Computed values

* hexagonal La2O3 [P-3m1, #164], Y–Ge defect pair (Y(La)–Ge(La)), charge +1, atom: Y with 6 O at 2.23 to 2.48 Å, part of the defect: r2SCAN ΔSCF (remark: such values missed their lab check, which had only other elements) core-level Y 3d binding-energy shift (relative to Y on La's site at charge 0) 0.11 eV, initial-state part of the Y 3d shift (relative to Y on La's site at charge 0) 0.04 eV, final-state (screening) part of the Y 3d shift (relative to Y on La's site at charge 0) 0.07 eV
* ordered Hf0.5Zr0.5O2 [Pc, #7], Y–La defect pair (Y(Hf)–La(Hf)), polar orthorhombic phase, Hf and Zr in alternate (001) planes, charge 0, atom: Y with 8 O at 2.10 to 2.60 Å, part of the defect: r2SCAN ΔSCF (remark: such values missed their lab check, which had only other elements) core-level Y 3d binding-energy shift (relative to Y on Hf's site at charge -1) 0.22 eV, initial-state part of the Y 3d shift (relative to Y on Hf's site at charge -1) 0.22 eV, final-state (screening) part of the Y 3d shift (relative to Y on Hf's site at charge -1) 0.00 eV
* baddeleyite (ZrO2), F–Y defect pair (F(i)–Y(Zr)), charge -2, atom: Y with 7 O at 2.21 to 2.43 Å and 1 F at 2.43 Å, part of the defect: PBEsol ΔSCF on r2SCAN geometries (remark: such values missed their lab check, which had only other elements) core-level Y 3d binding-energy shift (relative to Y on Zr's site at charge -1) 0.15 eV
* monoclinic HfO2, Y–C defect pair (Y(Hf)–C(O)), charge +3, on the O site with 3 Hf at 2.04 to 2.14 Å, atom: Y with 6 O at 2.15 to 2.35 Å and 1 C at 2.70 Å, part of the defect: PBEsol ΔSCF on r2SCAN geometries (remark: such values missed their lab check, which had only other elements) core-level Y 3d binding-energy shift (relative to Y on Hf's site at charge -1) 1.35 eV